First-principles data

- monoclinic P21/c ZrO2 doped with 6.25% Ce on the cation sites, in-plane lattice fixed to the polar phase's (111) plane at +2% biaxial strain, most stable orientation of this phase, one Zr30Ce2O64 special quasirandom structure: r2SCAN+rVV10 Ce effective coordination number 6.6, mean Ce bond length 2.254 angstrom, Zr effective coordination number 6.7, mean Zr bond length 2.144 angstrom, O effective coordination number 3.4, mean O bond length 2.146 angstrom
- antipolar orthorhombic (Pbca) ZrO2 with Ce on 37.5% of the cation sites, stress-free, one quasi-random Zr20Ce12O64 cell: r2SCAN+rVV10 (remark: the antipolar phase is strongly distorted) Ce effective coordination number 7.2, mean Ce bond length 2.301 angstrom, Zr effective coordination number 6.7, mean Zr bond length 2.161 angstrom, O effective coordination number 3.4, mean O bond length 2.203 angstrom
- polar orthorhombic (Pca21) HfO2 with Ce on 6.25% of the cation sites, with the dopants filling adjacent cation planes in turn, normal to the polar phase's b axis, stress-free, Hf30Ce2O64 cell: r2SCAN+rVV10 Ce effective coordination number 6.7, mean Ce bond length 2.263 angstrom, Hf effective coordination number 6.8, mean Hf bond length 2.134 angstrom, O effective coordination number 3.4, mean O bond length 2.138 angstrom
- monoclinic P21/c Hf0.5Zr0.5O2 doped with 12.5% Ce on the cation sites, stress-free, Hf14Zr14Ce4O64 SQS supercell, one configuration: r2SCAN+rVV10 Ce effective coordination number 6.7, mean Ce bond length 2.254 angstrom, Hf effective coordination number 6.7, mean Hf bond length 2.133 angstrom, Zr effective coordination number 6.7, mean Zr bond length 2.146 angstrom
- Hf0.5Zr0.5O2 (Pca2₁) doped with Ce at 6.25% of the cation sublattice, in-plane lattice fixed to the polar phase's (111) plane at +2% biaxial strain, most stable orientation of this phase, one Hf15Zr15Ce2O64 special quasirandom structure: r2SCAN+rVV10 Ce effective coordination number 6.6, mean Ce bond length 2.274 angstrom, Hf effective coordination number 6.7, mean Hf bond length 2.146 angstrom, Zr effective coordination number 6.6, mean Zr bond length 2.155 angstrom
- tetragonal (P42/nmc) ZrO2 with Ce on 12.5% of the cation sites, clamped to the polar phase's (001) plane at +2% biaxial strain, in its own lowest orientation, one quasi-random Zr28Ce4O64 cell: r2SCAN+rVV10 (remark: the tetragonal cell is distorted, and is tetragonal only on average) Ce effective coordination number 6.6, mean Ce bond length 2.266 angstrom, Zr effective coordination number 6.4, mean Zr bond length 2.140 angstrom, O effective coordination number 3.3, mean O bond length 2.154 angstrom
- t-phase ZrO2 (space group P42/nmc) with 25 cation% Ce, stress-free, Zr24Ce8O64 SQS supercell, one configuration: r2SCAN+rVV10 Ce effective coordination number 7.7, mean Ce bond length 2.306 angstrom, Zr effective coordination number 6.7, mean Zr bond length 2.164 angstrom, O effective coordination number 3.4, mean O bond length 2.196 angstrom
- monoclinic P21/c phase of HfO2 with 12.5% of its cations replaced by cerium atoms grouped on neighbouring sites, fully relaxed Hf28Ce4O64 supercell: r2SCAN+rVV10 Ce effective coordination number 6.7, mean Ce bond length 2.250 angstrom, Hf effective coordination number 6.7, mean Hf bond length 2.132 angstrom, O effective coordination number 3.4, mean O bond length 2.145 angstrom